Computed values

* SrMg2As2 (space group I4/mmm): BEEF-vdW min. optical phonon freq. at Γ (imag. as negative) 44.22 1/cm
* NbRuRhGa (space group F-43m): DFT (LDA) calculated bandgap energy 0.00 eV
* CdZn<sub>3</sub>S<sub>2</sub>Te<sub>2</sub> (space group Pm, monoclinic): GLLB-SC calculated min. direct gap 1.023 eV
* NaPtPS<sub>4</sub> (space group I4/mcm, tetragonal), at 1.5 GPa: DFT-r2SCAN static dielectric constant ε<sub>0</sub> 7.4
* TiMnCoGe (space group F-43m, cubic): PET-OMat-S (machine-learned potential) formation energy per atom -0.46 eV per atom
* YSc<sub>2</sub>InN<sub>4</sub> (space group I-4m2, tetragonal), -0.8% biaxial strain in the (001) plane: DFT-r2SCAN mean atomic volume 12.5 Å^3/atom
* BaLaCu2Ge2 (space group P-3m1): DFT-PBEsol min. optical phonon freq. at Γ (imag. as negative) 63.44 1/cm, phonon contribution to the basal-plane electrical resistivity at 300 K 29.41 μΩ-cm, phonon-limited resistivity along the c axis at 300 K 209.6 μΩ-cm, electron-phonon coupling strength λ 0.363, mean free path l<sub>e</sub> of conduction electrons at 300 K 5.948 nm
* Na3Ba3P2Sb (space group P-62m): mBEEF (remark: doubtful: the cell isn't fully relaxed) mean atomic volume 30.5 Å^3/atom
* Sc3MnIn2 (space group P4/mmm): DFT-r2SCAN (remark: doubtful; without LO-TO splitting) maximum zone-center phonon frequency (no LO-TO splitting) 207 1/cm
* La<sub>7</sub>Tl (space group Fm-3m, cubic): DFT-r2SCAN calculated bandgap energy 0.00 eV
* Co<sub>2</sub>AlSi<sub>2</sub> (space group P-3m1, trigonal), -0.75% biaxial strain in the (10-10) plane: DFT-r2SCAN (remark: without LO-TO splitting) maximum zone-center phonon frequency (no LO-TO splitting) 456 1/cm
* Pt5PdGe2Si (space group Amm2): DFT (LDA) DOS within ~0.2 eV of E<sub>F</sub> 0.217 states/eV per atom
* CaSnBr<sub>4</sub> (space group C2/m, monoclinic): rVV10 formation energy per atom -1.70 eV per atom
* CaMnF6 (space group R-3), +0.5% biaxial strain in the (0001) plane: DFT-r2SCAN (remark: doubtful: it relaxed to a cell whose proportions differ from the given one's by over 8%) maximum spin magnetic moment on a single atom 2.568 Bohr magnetons, strain energy E<sub>s</sub> 0.039 meV atom⁻¹, average in-plane stress (tensile positive) 0.083 GPa
* CaLaRh<sub>2</sub> (space group Fm-3m, cubic): SevenNet-0 (machine-learned potential) G<sub>VRH</sub> 18.01 GPa, E<sub>VRH</sub> 49.75 GPa, single-crystal elastic constant C11 97.89 GPa, single-crystal elastic constant C12 56.16 GPa, single-crystal elastic constant C44 16.32 GPa, Hill-averaged Poisson ratio 0.382
* SrPbF<sub>6</sub> (space group R-3, rhombohedral), on the lattice of SrSnF6: DFT-PBEsol (remark: without LO-TO splitting) maximum zone-center phonon frequency (no LO-TO splitting) 540 1/cm